{"compound": "gaseous NiCl2(cod)", "system": "name: dichloro(1,5-cyclooctadiene)nickel", "method": "G0W0@ωB97X-D3(BJ)//ωB97X-D3(BJ)", "remark": "not checked against measurements", "binding energy of occupied level 19, counted from the highest, with levels of like energy grouped [eV]": 13.4, "binding energy of occupied level 20, counted from the highest, with levels of like energy grouped [eV]": 13.4, "binding energy of occupied level 21, counted from the highest, with levels of like energy grouped [eV]": 13.5, "binding energy of occupied level 22, counted from the highest, with levels of like energy grouped [eV]": 13.5, "binding energy of occupied level 23, counted from the highest, with levels of like energy grouped [eV]": 13.8, "binding energy of occupied level 24, counted from the highest, with levels of like energy grouped [eV]": 13.9}